Calculated properties

At the LAK + Landauer transport level, the Ir2Si-terminated MnP-type IrSi(101) / 7.3 Cl atoms per nm² / Ir2Si-terminated MnP-type IrSi(101) junction (stack order from bottom to top, close-packed directions parallel, twin-related electrodes) (remark: the same calculation in r2SCAN missed its lab check on sharp joins of pure metals; an idealized interface; may not be converged) shows a specific resistance of 8.06 fΩ m², a mean electron reflection probability of 65.5 % and a Landauer conductance per area of 0.08127 ×10¹⁵ S/m².
At the LAK + Landauer transport level, the (22$\bar{4}$3)[1$\bar{1}$00] symmetric tilt GB in hcp Re (remark: the same calculation in r2SCAN missed its lab check) shows a specific resistance of 1.11 fΩ m², a mean electron reflection probability of 55.0 % and a Landauer conductance per area of 0.4968 ×10¹⁵ S/m².